DFT results

## rock-salt HfN, cell parameters taken from HfC
LDA results
mean nearest-neighbour (NN) spacing: 2.289 angstrom
⟨d⟩ from the N site to its 6 NNs: 2.289 angstrom

## Sr2HfGeO6 (space group Fm-3m)
MACE-MPA-0 (machine-learned potential) results
remark: without LO-TO splitting
top zone-centre optical mode: 778 cm⁻¹

## Ta3C2Si (space group P-3m1)
LDA results
a-axis length: 3.074 angstrom
lattice constant c: 9.294 angstrom
theoretical density: 12.99 g cm⁻³
mean nearest-neighbour (NN) spacing: 2.262 angstrom

## PbZnSSe (space group P3m1)
HSE06@PBE results
computed band-gap energy: 0.80 eV